Calculated properties

GaIr2RuMn4 (I-4m2), (116) facet | r2SCAN | electron work function: 4.56 eV
GaMn3V2 (P-3m1), (11-21) facet | r2SCAN | electron work function: 4.02 eV
TcNbO4 (I41md), (100) facet | r2SCAN | electron work function: 4.68 eV
orthorhombic CoSe2, (101) facet | r2SCAN | electron work function: 4.89 eV
Fe2SrSi2 (I4/mmm), (001) facet, spin-restricted | PBEsol | electron work function: 1.44 eV
Hf3Zn2 (I4/mmm), (105) surface | r2SCAN | electron work function: 4.34 eV
Fe2YGe2 (I4/mmm), (105) facet | r2SCAN | electron work function: 3.63 eV
hexagonal Mn5Ge3 (P63/mcm), (0001) surface | PBEsol | electron work function: 3.86 eV